DFT-r2SCAN predicts that NbCoRhAl (space group F-43m) has a volume of 14.2 Å³ per atom.

DFT-r2SCAN predicts that LiTlO2 (space group P-4m2) has a ΔH_f of -1.25 eV/atom.

DFT-r2SCAN predicts that MgSiN2 (space group P41212, #92) has a volume of 10.8 Å³ per atom.

DFT-PBE predicts that wurtzite BaO (space group P63mc, #186) has a total magnetic moment per atom of 0.00 μB/atom.

DFT-r2SCAN gives CdP4 (space group P21/c, #14) an electronic dielectric permittivity ε_el (r2SCAN meta-GGA) of 11.28.

DFT-r2SCAN gives Li2TiVO4 (space group I-4m2, #119) a volume of 8.6 Å³ per atom.

r2SCAN+rVV10 predicts that Na2GeN2 (space group Pbcn, #60) (spin-restricted) has a volume of 13.5 Å³ per atom.

DFT-HSE06 predicts that Cs2BeSiO4 (space group Cmc21) has a computed band gap of 6.09 eV.

DFT-r2SCAN gives Li3Ca4C6N3(CN2) (space group Cm, #8) a volume of 12.9 Å³ per atom.

DFT-PBE predicts that Sn2TeS6 (space group P-31m, #162) has a total magnetic moment per atom of 0.00 μB/atom.

DFT-r2SCAN predicts that K2VO2(AsO4) (space group C2, #5) has a computed band gap of 3.51 eV.

DFT-HSE06 predicts that RuSi4P4 (space group P1, #1) has a computed E_g (direct) of 1.44 eV.

DFT-r2SCAN gives CeGa6 (space group P4/nbm) a calculated density of 6.65 g/cc, an energy above the convex hull of competing phases of -27 meV per atom, a cohesive energy of 3.38 eV/atom and a DOS at the Fermi level of 0.17 per eV per atom. In the lab, CeGa6 (P4/nbm) shows a density of 6.59 g/cm³ (PuGa6 type, X-ray density, X-ray diffraction).

r2SCAN+rVV10 with independent particles and HSE06's gap, at long wavelengths predicts that Bi2CuO2I3 (space group P4/nmm, #129) (gap: HSE06, wavelength: 589, thickness: 500) has a static refractive index in the independent-particle approximation of 2.55 and a long-wavelength birefringence in the independent-particle approximation of 0.148.

r2SCAN+rVV10 gives WSeBr3 (space group C2/m, #12) a calculated density of 6.22 g/cc, an energy above the convex hull of competing phases of -11 meV per atom and a cohesive energy of 3.68 eV/atom.

DFT-PBE gives LuOs3B2 (space group P6/mmm) a total magnetic moment per atom of 0.00 μB/atom.